## CsHg5Cl11 (space group #12), (11-1) face, top layer half a plane of CsCl2, then Cl, from the bulk band edges
r²SCAN+rVV10 results
electron affinity: 3.95 eV